Computed values

Compound, Symmetry, Method, Energy of formation [eV per atom]
ZrTi5N6, #12, GGA-PBE, -1.71